The initial uptake of bis(tert-butylimido)bis(dimethylamido)molybdenum after the inhibitor acetylacetone (enol) (100 Pa; a full layer wherever it stays) on bare W(110) versus amorphous Si3N4 with 4.3 NH2 and 4.3 NH per nm² (precursor at 10 Pa) was studied in transition-state theory on r2SCAN+rVV10 (no better than guessing on published processes) (remark: this method missed its lab check on sticking probabilities; first steps on ideal surfaces, not a film's selectivity; one patch of a glass that a learned potential made; the slab has a lower form; this approach missed its lab check on selectivity; uptake on W(110) is rough), where its log10(R_W(110)/R_Si$_3$N$_4$) for uptake at 150 °C equals -41.9 and its log10(R_W(110)/R_Si$_3$N$_4$) for uptake at 250 °C equals -34.8.